Simulation summary

Ta₂AsP(0 1 0) (Imm2), 10.2 Å film / GGA-PBE / electron work function: 4.4 eV
NiCuAl(1 0 0) (I4mm), 7.3 Å film / LDA / electron work function: 4.6 eV
W₂MoSi₆(0 0 1) (C222), 19.9 Å film / r²SCAN / electron work function: 4.2 eV
ε-FeSi-type nickel monosilicide(1 1 0), 9.5 Å film / LDA / electron work function: 4.9 eV; vs observed: NiSi (Pnma): work function = 4.84 eV (approximate value)
TiMoN₂(10-10) (P-3m1), 4.9 Å film / GGA-PBE / electron work function: 4.3 eV
L12 MgAg₃(1 1 1), 7.1 Å film / r2SCAN+D4 / electron work function: 4.2 eV
fcc iridium(0 0 1) (Fm-3m), 11.6 Å film / AM05 / electron work function: 5.6 eV; vs observed: work function = 5.67 eV (fcc, single crystal, (001) face)
Cd₂PCl (P3m1), two-dimensional structure, 3 layers / PBEsol+D3 (remark: doubtful) / electron work function: 4.3 eV
HfZrN₂(1 1 0) (P4/mmm), 9.0 Å film / LDA / electron work function: 2.3 eV
Cu, (110) film, about 11 Å thick, with Sb for the outermost Cu / GGA-PBEsol / electron work function: 4.0 eV
NiAs-type nickel bismuthide(10-10) (P6₃/mmc), 3.6 Å film / LDA / electron work function: 4.8 eV
IrCu (P-6m2), (11-20) surface, 4.0 Å film / GGA-PBEsol / electron work function: 4.6 eV
Zr4CrN5 (Immm), (010) surface, 6.8 Å film / HSE (remark: doubtful: this k-mesh is coarse for a metal) / electron work function: 2.6 eV
Ag, (0001) film, about 7 Å thick, with In for the outermost Ag / GGA-PBE / electron work function: 3.7 eV
nickel monoselenide (NiSe) (P4/nmm), two-dimensional structure, 1 layer / PBE+D3(BJ) (remark: doubtful) / electron work function: 4.5 eV
palladium (Pd), (111)-oriented film, about 13 Å thick, with Au for the outermost Pd / GGA-PBEsol / electron work function: 5.3 eV